With LDA, we obtain for Ca$_2$ZnO$_3$ (space group Cmc2$_1$) (remark: doubtful: it includes the strain energy of another functional's geometry) a ΔH$_f$ of -2.66 eV per atom.
Calculations on Ni$_2$ZrGe$_2$ (space group I4/mmm) with r²SCAN yield a ΔH$_f$ of -0.58 eV per atom.
With MACE-MPA-0 (machine-learned potential), we obtain for Pt$_2$Ni$_2$Cu$_3$Ru (space group I4mm) a ΔH$_f$ of 0.06 eV per atom.
With PET-OMAD-S (machine-learned potential), we obtain for Cs$_2$SnBr$_4$I$_2$ (space group I4/mmm) a ΔH$_f$ of -1.29 eV per atom.
With PET-MAD-S 1.6 (machine-learned potential), we obtain for In$_3$BiTe (space group P2$_1$/m) (remark: doubtful: it relaxed to a cell whose proportions differ from the given one's by over 8%) a ΔH$_f$ of -0.12 eV per atom.
With r²SCAN, we obtain for Ba$_4$Pb$_2$HfO$_8$ (space group I4/mmm) a ΔH$_f$ of -2.60 eV per atom.
With PBEsol, we obtain for ZrTi3Ta6Si8 (space group P1) a ΔH$_f$ of -0.76 eV per atom.
Calculations on PbCdI4 (space group C2/m) with r2SCAN+D3(BJ) yield a ΔH$_f$ of -0.96 eV per atom.
Calculations on MgZn$_3$Se$_2$Te$_2$ (space group Cmm2) with HSE06 yield a ΔH$_f$ of -0.83 eV per atom.
With rev-vdW-DF2, we obtain for SnWMoSe$_3$S$_3$ (space group Cm) a ΔH$_f$ of -0.49 eV per atom.
With SOGGA, we obtain for CaTaNO2 (space group I4/mcm) (remark: doubtful: it includes the strain energy of another functional's geometry) a ΔH$_f$ of -2.42 eV per atom.
With PET-OMat-S (machine-learned potential), we obtain for Nb$_2$Ni$_2$GeSi (space group Pmc2$_1$) a ΔH$_f$ of -0.61 eV per atom.
With HSE06, we obtain for Sr$_2$PdO$_4$ (space group Pbam) a ΔH$_f$ of -1.78 eV per atom.
Calculations on a sheet of TaSn2S6 (space group C2/m) (1 layer) with r²SCAN (remark: doubtful: it includes the strain energy of another functional's geometry) yield a ΔH$_f$ of -0.69 eV per atom.
Calculations on TaHf$_2$S$_4$TeSe (space group Cm) with r2SCAN+D3(BJ) yield a ΔH$_f$ of -1.30 eV per atom.
With r²SCAN, we obtain for Nb3Ru (space group Cmcm) a ΔH$_f$ of -0.24 eV per atom.